DFT results

glassy InGaZnO4, O atom (neighbours Ga at 1.93 Å (which has 3 O), In at 2.18 Å (6 O), In at 2.18 Å (5 O), In at 2.23 Å (4 O); 2.77 Å from the defect) at an O vacancy holding one H (charge 0; as H on metal; the missing O was bonded to 2 In and 1 Ga; nearest metals Ga at 2.1 Å, Ga at 2.3 Å, In at 2.5 Å, In at 2.7 Å and In at 3.4 Å) by LAK on r²SCAN geometries (remark: a learned potential made the glass; it may ionize in a larger cell; this form is never the stable one in HSE06) => local s spin magnetization inside the PAW sphere 0.009 electrons, p-projected spin density integrated over the atomic PAW sphere 0.040 electrons